First-principles data

| Crystal | Symmetry | System | Theory | Remark | Result | observed |
|---|---|---|---|---|---|---|
| Sn2GeSi5 | Pm | - | DFT-PBE | - | density 3.849 g/cm³; mean distance to the nearest neighbour 2.424 Å; lattice constant a 5.806 Å; lattice constant b 4.091 Å; lattice constant c 8.183 Å; β of the conventional cell 90.05 ° | - |
| magnesium zinc oxide MgZnO$_{2}$ | P3m1 | neutral point defect $\mathrm{Mg_{i}}$, referenced to the elemental phases, 36 atoms per supercell, biaxial ε$_{∥}$ = +2% in (0001) | DFT-PBEsol | - | formation energy 2.23 eV | - |
| Al$_{3}$BP$_{4}$ | Cm | neutral point defect $\mathrm{V_{Al}}$ (site 1 of 3), supercell of 32 atoms | DFT-PBE | doubtful: the cell, or its vacuum, may be too small for this result | mean outward shift of the defect site's first shell of neighbours 0.106 Å; largest shift of a host atom 0.652 Å | - |
| SiO$_{2}$ | P1 | point defect $\mathrm{F_{O}}$ (site 1 of 8), 1/16 substitution | DFT-PBE | - | mean distance from the doped site to its 2 nearest neighbours 2.102 Å; change in volume per atom -0.087 % | - |
| Ga$_{8}$Se$_{7}$S | Cm | isolated sheet, 1L | PBE+D3(BJ) | doubtful | cleavage energy 0.31 J/m2 | - |
| Hf$_{2}$TiCN$_{2}$ | P3m1 | point defect $\mathrm{Ge_{C}}$, 1/4 substitution | DFT-r2SCAN | - | density of states within about 0.4 eV of the Fermi level 0.285 states/eV per atom | - |
| YNiAl intermetallic | P$\bar{6}$2m | - | DFT-PBE | - | formation energy -0.61 eV/atom | - |
| yttrium aluminum silicide Y$_{2}$AlSi$_{2}$ | C2/m | - | DFT-PBE | - | density of states within about 0.4 eV of the Fermi level 0.435 states/eV per atom | - |
| SnCd2Se2Te | P3m1 | S substituting for Se (next to 3 Cd and 3 Sn), 1 in 8 | PET-OMat-S (machine-learned potential) | - | substitution energy 0.06 eV | - |
| 4H-SnS$_{2}$ | - | isolated sheet, 3 ML | HSE06@PBE | - | calculated smallest direct gap 2.365 eV | bulk SnS2 (CdI2 type, P-3m1): smallest direct gap 2.88 eV (single crystal, forbidden direct transitions, optical absorption) |
| In$_{2}$PN | P$\bar{4}$m2 | - | DFT (LDA) | - | calculated band gap 0.00 eV | - |
| yttrium scandium oxide YScO$_{3}$ | P2$_{1}$/m | (010)-oriented surface, 3.7-Å-thick slab | WC | - | surface energy 1.17 J/m2 | - |
| VTi3Si4 | Pmmm | Ta substituting for Ti (site 3 of 3), 1 in 12 | PET-MAD-S 1.6 (machine-learned potential) | - | substitution energy 0.76 eV | - |
| vanadium tantalum niobium oxide V$_{2}$TaNbO$_{8}$ | C222 | - | AM05 | doubtful: it includes the strain energy of another functional's geometry | energy of mixing from VNbO4 and VTaO4 in the I-4m2 structure 1.781 meV/atom | - |
| TaWGe2Si2 | C2/m | (100) surface, 8.2 Å film | DFT-r2SCAN | - | density of states within about 0.2 eV of the Fermi level 0.631 states/eV per atom | - |
| CuRu$_{3}$ intermetallic | Pm$\bar{3}$m | - | BLYP | - | density of states within about 0.4 eV of the Fermi level 1.427 states/eV per atom; spin polarisation near the Fermi level 4.40 %; largest spin moment on one atom 0.444 μB | - |
| MgGdGa | P-62m | Si substituting for Ga (next to 6 Gd and 3 Mg), 11.1% Si | DFT-PBEsol | - | net spin moment of the cell 63.75 μB; largest spin moment on one atom 6.987 μB | - |
| Nb$_{2}$W$_{3}$Mo$_{2}$ intermetallic | C2/m | (001)-oriented surface, 14.0-Å-thick slab | DFT-PBE | - | density of states within about 0.2 eV of the Fermi level 0.714 states/eV per atom | - |
| thorium platinum silicide ThPt$_{2}$Si$_{2}$ | P4/nmm | - | DFT-PBEsol | - | formation energy -1.18 eV/atom | - |
| MnNi$_{3}$Al$_{2}$ intermetallic | P4/mmm | point defect $\mathrm{Ga_{Ni}}$ (next to 8 Al), 1/12 substitution | DFT-PBEsol | - | density of states within about 0.4 eV of the Fermi level 0.533 states/eV per atom; spin polarisation near the Fermi level -15.57 %; net spin moment of the cell 16.48 μB; largest spin moment on one atom 3.318 μB | - |
| indium gallium aluminum arsenide InGaAlAs$_{3}$ | P3m1 | (11$\bar{2}$0)-oriented surface, 4.1-Å-thick slab | PBE+D3(BJ) | doubtful: it includes the strain energy of another functional's geometry | surface energy 0.65 J/m2 | - |
| (11$\bar{2}$0) Fe$_{2}$SeTe surface | P$\bar{6}$m2 | 4.0-Å-thick slab | DFT-PBE | - | work function 5.08 eV | - |
| indium aluminum arsenide In$_{2}$AlAs$_{3}$ | P3m1 | neutral point defect $\mathrm{V_{In}}$ (site 2 of 2), supercell of 24 atoms | DFT-PBE | - | calculated gap between filled and empty levels 0.000 eV | - |
| cadmium nickel titanium telluride CdNiTiTe$_{4}$ | R3m | isolated sheet, 1L | rev-vdW-DF2 | - | density of states within about 0.2 eV of the Fermi level 0.800 states/eV per atom | - |